Calculated properties

MnFe3 (space group Cmmm), Co substituting for Mn, 25% Co
functional: DFT-LDA
remark: doubtful
DOS near EF (about ±0.4 eV): 1.093 states/eV per atom
spin polarisation of the electronic states near the Fermi level: 26.77 %
total spin moment ms of the cell: 31.11 μ_B
largest local magnetic moment (spin contribution): 2.292 μ_B

WMo2C3 (space group #187), neutral carbon vacancy (next to 6 Mo), 24-atom host supercell
functional: r²SCAN
DOS near EF (about ±0.4 eV): 0.316 states/eV per atom

gray arsenic, neutral vacancy, 32-atom host supercell
functional: r²SCAN
DOS near EF (about ±0.4 eV): 0.240 states/eV per atom

NiPdPt4Ge3 (space group #6)
functional: GGA-PBE
DOS near EF (about ±0.4 eV): 0.288 states/eV per atom

C54 titanium disilicide (space group #70), neutral nitrogen interstitial, biaxial ε∥ = +2.4% on (001), 36 atoms/cell
functional: GGA-PBE
DOS near EF (about ±0.4 eV): 0.358 states/eV per atom

Nb3Te4 (space group #176), neutral tellurium vacancy (6-fold site), 28-atom host supercell
functional: SCAN
DOS near EF (about ±0.4 eV): 0.401 states/eV per atom

Pd3In2PCl (space group #160)
functional: r²SCAN
DOS near EF (about ±0.4 eV): 0.367 states/eV per atom

NbTi3Si4 (space group Pmmm), Hf substituting for Ti (site 1 of 3), under +1% of biaxial strain in the (001) plane (on the ordered crystal's own axes), 16.7% Hf
functional: PW91
DOS near EF (about ±0.4 eV): 0.588 states/eV per atom

TaNbTe5Se3 (space group #1)
functional: GGA-PBEsol
DOS near EF (about ±0.4 eV): 0.328 states/eV per atom
ΔE_mix vs. P422 TaNbTe8 and P422 TaNbSe8: -1.783 meV per atom

barium disilicide (BaSi2) (space group #191), neutral barium vacancy, 36-atom host supercell
functional: GGA-PBE
DOS near EF (about ±0.4 eV): 0.551 states/eV per atom

Pd (space group Fm-3m)
functional: DFT-LDA
remark: doubtful: the average over energy may be far from the value at the Fermi level itself, and can even change the other way
DOS near EF (about ±0.4 eV): 1.651 states/eV per atom

WMo2TiSe8 (space group #187), neutral selenium vacancy (site 4 of 4), 36-atom host supercell
functional: GGA-PBE
DOS near EF (about ±0.4 eV): 0.192 states/eV per atom

Hf3Zr2S5Te5 (space group #156), iodine replacing tellurium (site 3 of 5), x_I = 20%
functional: PBE+D3(BJ)
DOS near EF (about ±0.4 eV): 0.349 states/eV per atom

NbGa3 (space group #69)
functional: GGA-PBE
DOS near EF (about ±0.4 eV): 0.210 states/eV per atom

Ge4O2SeTe (space group #6)
functional: optB86b-vdW
DOS near EF (about ±0.4 eV): 0.054 states/eV per atom

Ti2InN MAX phase, zinc replacing indium, x_Zn = 12.5%
functional: DFT-LDA
DOS near EF (about ±0.4 eV): 0.494 states/eV per atom